Calculated properties

1. orthorhombic CsNiO₂Rb [Cmcm]: DFT (LDA) volume 22.5 Å³ per atom